DSH run on KYIn2I6 (R3), neutral Y-on-In antisite (site 1 of 2), 30-atom cell finished: computed gap between filled and empty levels = 1.938 eV, net spin moment of the cell = 2 μB, largest spin moment on one atom = 0.479 μB
PBEsol run on monoclinic Ga6NP3As2 (Pm, No. 6) finished: computed gap between filled and empty levels = 0.000 eV
vdW-DF2 run on tetragonal CaMgSn (P4/nmm, No. 129), Ge dopant on a Sn site (GeSn), 1 in 8 finished: computed gap between filled and empty levels = 0.000 eV
HSEsol run on CdZn3Sn2O8 (R-3m), neutral Zn-on-Sn antisite, 28-atom cell finished: computed gap between filled and empty levels = 0.540 eV, net spin moment of the cell = 2 μB, largest spin moment on one atom = 0.468 μB
M08-HX run on CrF5 (Pbcm) finished: computed gap between filled and empty levels = 7.014 eV, largest spin moment on one atom = 1.138 μB
HISS run on Y2VO5 (C2/c), Ta substituting for Y (6-fold site), 1 in 8 finished: computed gap between filled and empty levels = 3.296 eV, net spin moment of the cell = 6 μB, largest spin moment on one atom = 1.552 μB
LDA run on Sn7GeO8 (P4mm) finished: computed gap between filled and empty levels = 0.134 eV
GAM run on In4AlPSb4 (Cm), Cd substituting for In (site 2 of 4), 1 in 12 finished: computed gap between filled and empty levels = 0.000 eV
HSE06 run on TlSe-type InGaTe2 (I4/mcm), Si substituting for In, 1 in 8 finished: computed gap between filled and empty levels = 0.000 eV
mBEEF run on orthorhombic Zn3V2O8 (Cmce, No. 64), Te dopant on a vanadium site (Te_V), 1 in 4 finished: computed gap between filled and empty levels = 0.630 eV
r²SCAN0 run on tetragonal ZrRu2Sn (P4/mmm, No. 123), neutral Zr-on-Ru antisite (ZrRu), 32-atom cell (remark: doubtful: the moment doesn't fit the electron count, so bands are partly filled on this k-mesh) finished: computed gap between filled and empty levels = 0.000 eV, net spin moment of the cell = 1 μB, largest spin moment on one atom = 0.581 μB
HSE06 run on C40 CrSi2 (P6_222, No. 180), Lu dopant on a Cr site (LuCr), 1 in 9 finished: computed gap between filled and empty levels = 0.000 eV
DD-r²SCANH run on monoclinic Ga2S3, Be dopant on a Ga site (BeGa) (site 2 of 2), 1 in 12 finished: computed gap between filled and empty levels = 0.000 eV, largest spin moment on one atom = 0.195 μB
RS-DDH run on monoclinic Ga2AlN3 (Cc, No. 9), Mn dopant on an Al site (MnAl), 1 in 6 finished: computed gap between filled and empty levels = 1.803 eV, net spin moment of the cell = 4 μB, largest spin moment on one atom = 3.433 μB
r²SCAN run on kesterite Cu2ZnSnSe4, Nb dopant on a Cu site (NbCu) (site 1 of 2), 1 in 10 (remark: doubtful: the moment doesn't fit the electron count, so bands are partly filled on this k-mesh) finished: computed gap between filled and empty levels = 0.000 eV
PBEsol run on tetragonal TiS2 (I4_1/amd, No. 141), Pd dopant on a Ti site (PdTi), 1 in 8 finished: computed gap between filled and empty levels = 0.000 eV
PBEsol run on tetragonal Ga2Al3Sb5 (I-4m2, No. 119), neutral missing Sb atom (VSb) (next to 4 Ga), 30-atom cell finished: computed gap between filled and empty levels = 0.000 eV
N12-SX run on NbVO5 (P4/nmm), neutral V interstitial, 28-atom cell finished: computed gap between filled and empty levels = 0.351 eV, net spin moment of the cell = 5 μB, largest spin moment on one atom = 1.774 μB
rVV10 run on triclinic TiN3Cl3 (P-1, No. 2), Te dopant on a Cl site (TeCl) (site 2 of 3), 1 in 12 finished: computed gap between filled and empty levels = 0.299 eV
HSE06 run on monoclinic Hg3Se2Te (Cc, No. 9), Sb dopant on a Te site (SbTe), 1 in 6 finished: computed gap between filled and empty levels = 0.000 eV
PBEsol run on tetragonal MgIn2SnAs4 (I-42m, No. 121) finished: computed gap between filled and empty levels = 0.121 eV
HSE06 run on delafossite AgAlO2 (R-3m, No. 166), Rh dopant on an Ag site (RhAg), 1 in 7 finished: computed gap between filled and empty levels = 1.161 eV, net spin moment of the cell = 0.000 μB, largest spin moment on one atom = 0.000 μB
HLE17 run on Sr2CaSnTe4 (P2/m), Al substituting for Sn, 1 in 4 finished: computed gap between filled and empty levels = 0.481 eV
HSE06 run on Cu2HgSiS2Te2 (C2), Bi substituting for S, 1 in 8 finished: computed gap between filled and empty levels = 0.000 eV